* bilayer Ta2NiS6: r2SCAN+rVV10 (remark: this method failed a lab check: work of separation) W_sep 0.325 J/m2
* tetragonal LiOH(001) on orthorhombic SrBi2Ta2O9(100): r2SCAN+rVV10 with HSE06 band edges hole barrier from the film into the substrate -0.331 eV, electron barrier from the substrate into the film 2.12 eV
* hexagonal NiSb(10-11)/cubic ErNiSb(110) interface: r2SCAN+rVV10 shortest nearest-neighbour distance across the interface 2.30 angstrom, interface dipole 0.652 eV
* monolayer MgPSe3 stacked on monolayer SnS: r2SCAN+rVV10 interlayer binding energy per unit area 14.5 meV/Å^2, interlayer spacing 3.56 angstrom, interface dipole -0.0747 eV
* cubic Ir(100)/tetragonal BaSrTi2O6(110) [perovskite (100)] interface: r2SCAN+rVV10 (remark: this method failed a lab check: work of separation) ideal work of separation 2.96 J/m2
* cubic CuI(110) on cubic LaAlO3(110): r2SCAN+rVV10 with HSE06 band edges hole barrier from the film into the substrate 2.17 eV, electron barrier from the substrate into the film -0.139 eV
* P63/mmc InGaO3(0001) on Fd-3m Si(111): r2SCAN+rVV10 with HSE06 band edges hole barrier from the film into the substrate -2.92 eV, electron barrier from the substrate into the film -0.742 eV
* Ag(001)/calcite-structured MgCO3(10−14): r2SCAN+rVV10 interfacial separation 2.48 angstrom
* tetragonal SmSF(001) on rhombohedral MoS2(0001): r2SCAN+rVV10 with HSE06 band edges (remark: 4f levels left out) hole barrier from the film into the substrate -1.52 eV, electron barrier from the substrate into the film -0.894 eV
* orthorhombic BaZnOS(010) on cubic InP(100): r2SCAN+rVV10 with HSE06 band edges hole barrier from the film into the substrate -1.95 eV, electron barrier from the substrate into the film 0.0499 eV
* rhombohedral Bi2Te3(0001)/rhombohedral Sb2Te3(0001) interface: r2SCAN+rVV10 ideal work of separation 0.322 J/m2, shortest nearest-neighbour distance across the interface 3.94 angstrom, interface dipole -0.00526 eV
* In0.5Ga0.5P/In0.1875Al0.1875Ga0.625P on GaAs(001): HSE06 + spin-orbit coupling electron barrier from the first layer into the second layer -0.0244 eV, hole barrier from the first layer into the second layer -0.00160 eV, computed E_g(first layer) 1.94 eV, computed E_g(second layer) 1.91 eV